Compound, Symmetry, Method, Highest zone-centre vibration of the computed cell [cm⁻¹]
YIn3Sc4Te4, I4mm, PET-OMAD-S (machine-learned potential), 257.1